Computed values

According to DFT-PBEsol, In1 Mg1 Pt1 (F-43m) has a formation energy of -0.6 eV/atom.